DFT results

## V_O + 2F defect close to the orthorhombic HfO$_{2}$(100)/amorphous SiO$_{2}$ interface, 0.7 Å into the orthorhombic HfO2 from interface 1
HSE results
remark: one site in one model; one charge is only metastable; includes a wider rearrangement of the stack; this method missed its lab check
trap energy above the o-HfO$_{2}$ valence band maximum, 0/-1 transition: 6.60 eV

## O-vacancy defect near the HfO$_{2}$(100) (orthorhombic)/Al$_{2}$O$_{3}$ (amorphous) interface, 2.8 Å into the orthorhombic HfO2 from interface 2, at a site bonded to 4 Hf
r²SCAN results
remark: one site in one model; a nearby site is lower; a lower state of another sort isn't counted; the same calculation in HSE06 missed its lab check
trap energy above the o-HfO$_{2}$ valence band maximum, +2/0 transition: 2.98 eV